DFT results

We ran DFT (PBE) on tetragonal Pb₂WO₅ in #107 and found that its formation energy is -1.67 eV per atom.
When V4C2N in C2/m (no spin) is calculated with DFT (r2SCAN), the formation energy is -0.81 eV per atom.